Relaxed structures from a DFT study of these cases:
- perovskite SrTiO3 with 2 Nd for Sr and 2 Al for Ti in 8 formula units; one quasi-random cell, stress-free
- perovskite NdAlO3; stress-free

They can include metastable forms, forms that only their symmetry keeps from distorting, and reference structures, such as a clean host or a free molecule. Many lattices were held, and may come from another functional. Learned potentials proposed many of the starting structures, and made any amorphous part.

A crystal, started in the perovskite structure (AlNdSr3Ti3O12), loosely relaxed in PBEsol with the lattice free:
{"group": "Ama2", "cell": {"a": 7.679, "b": 10.942, "c": 10.89}, "sites": [["Al", "4a", 0, 0, 0.2491], ["Nd", "4b", 0.25, 0.4974, 0.5114], ["O", "4b", 0.25, 0.0101, 0.2418], ["O", "4b", 0.25, 0.0325, 0.7525], ["O", "4b", 0.25, 0.2189, 0.9872], ["O", "4b", 0.25, 0.2322, 0.5096], ["O", "8c", 0.011, 0.3743, 0.8724], ["O", "8c", 0.0126, 0.3806, 0.6198], ["O", "8c", 0.0317, 0.3738, 0.1244], ["O", "8c", 0.0396, 0.3799, 0.3779], ["Sr", "4b", 0.25, 0.0013, 0.4928], ["Sr", "4b", 0.25, 0.2427, 0.25], ["Sr", "4b", 0.25, 0.2607, 0.748], ["Ti", "4a", 0, 0, 0.751], ["Ti", "8c", 0.0001, 0.2525, 0.9985]]}

A crystal, started in the perovskite structure (AlNdSr3Ti3O12), relaxed in PBEsol with the lattice free:
{"group": "Cm", "cell": {"a": 10.931, "b": 10.895, "c": 7.682, "beta": 90.01}, "sites": [["Al", "2a", 0.2489, 0.5, 0.2521], ["Al", "2a", 0.2491, 0.5, 0.7513], ["Nd", "2a", 0.4818, 0.5, 0.5006], ["Nd", "2a", 0.4871, 0.5, 0.0015], ["O", "2a", 0.2089, 0, 0.5045], ["O", "2a", 0.2473, 0.5, 0.5019], ["O", "2a", 0.2635, 0.5, 0.0019], ["O", "2a", 0.2832, 0, 0.0041], ["O", "4b", 0.0205, 0.2281, 0.5026], ["O", "4b", 0.1215, 0.1212, 0.7948], ["O", "4b", 0.1216, 0.1213, 0.2128], ["O", "4b", 0.1254, 0.3746, 0.2456], ["O", "4b", 0.1255, 0.3745, 0.7583], ["O", "4b", 0.3726, 0.127, 0.7198], ["O", "4b", 0.3729, 0.127, 0.2871], ["O", "4b", 0.3787, 0.3811, 0.2614], ["O", "4b", 0.3789, 0.3812, 0.7427], ["O", "4b", 0.4783, 0.2426, 0.0026], ["Sr", "2a", 0.0091, 0.5, 0.5017], ["Sr", "2a", 0.0102, 0.5, 0.0007], ["Sr", "4b", 0.2482, 0.255, 0.0014], ["Sr", "4b", 0.2498, 0.2573, 0.5012], ["Ti", "2a", 0.2467, 0, 0.7489], ["Ti", "2a", 0.2488, 0, 0.2455], ["Ti", "4b", 0.4996, 0.2479, 0.7516], ["Ti", "4b", 0.4997, 0.2476, 0.2514]]}

A crystal, started in the perovskite structure (AlNdSr3Ti3O12), relaxed in r2SCAN+rVV10 with the lattice free:
{"group": "Cm", "cell": {"a": 10.94, "b": 10.911, "c": 7.694, "beta": 90.0}, "sites": [["Al", "2a", 0.2489, 0.5, 0.2524], ["Al", "2a", 0.249, 0.5, 0.7514], ["Nd", "2a", 0.4826, 0.5, 0.5013], ["Nd", "2a", 0.4862, 0.5, 0.0018], ["O", "2a", 0.2114, 0, 0.5033], ["O", "2a", 0.2486, 0.5, 0.502], ["O", "2a", 0.2617, 0.5, 0.0019], ["O", "2a", 0.2805, 0, 0.0031], ["O", "4b", 0.0183, 0.2297, 0.5023], ["O", "4b", 0.1214, 0.1214, 0.7903], ["O", "4b", 0.1214, 0.1214, 0.2155], ["O", "4b", 0.1256, 0.3749, 0.2468], ["O", "4b", 0.1257, 0.3749, 0.7571], ["O", "4b", 0.3728, 0.1268, 0.7216], ["O", "4b", 0.3729, 0.1268, 0.2838], ["O", "4b", 0.3782, 0.381, 0.2596], ["O", "4b", 0.3783, 0.381, 0.7444], ["O", "4b", 0.4803, 0.2429, 0.0023], ["Sr", "2a", 0.0094, 0.5, 0.5019], ["Sr", "2a", 0.0098, 0.5, 0.0014], ["Sr", "4b", 0.2485, 0.2552, 0.0017], ["Sr", "4b", 0.2498, 0.2571, 0.5017], ["Ti", "2a", 0.2478, 0, 0.7511], ["Ti", "2a", 0.2488, 0, 0.2481], ["Ti", "4b", 0, 0.2525, 0.2516], ["Ti", "4b", 0.5, 0.2476, 0.752]]}

A crystal, started in the perovskite structure (AlNdSr3Ti3O12), relaxed in LDA with the lattice free:
{"group": "Amm2", "cell": {"a": 7.608, "b": 10.797, "c": 10.841}, "sites": [["Al", "4c", 0.2504, 0, 0.2511], ["Nd", "2a", 0, 0, 0.0128], ["Nd", "2b", 0.5, 0, 0.0176], ["O", "2a", 0, 0, 0.2368], ["O", "2a", 0, 0, 0.7164], ["O", "2b", 0.5, 0, 0.2533], ["O", "2b", 0.5, 0, 0.7915], ["O", "4d", 0, 0.242, 0.5224], ["O", "4e", 0.5, 0.228, 0.9789], ["O", "8f", 0.2085, 0.1213, 0.8787], ["O", "8f", 0.2434, 0.1252, 0.3745], ["O", "8f", 0.2595, 0.119, 0.1216], ["O", "8f", 0.2847, 0.1269, 0.6275], ["Sr", "2a", 0, 0, 0.4895], ["Sr", "2b", 0.5, 0, 0.4906], ["Sr", "4d", 0, 0.245, 0.2517], ["Sr", "4e", 0.5, 0.2425, 0.2501], ["Ti", "4c", 0.2486, 0, 0.7514], ["Ti", "8f", 0.2499, 0.2479, 0.5001]]}
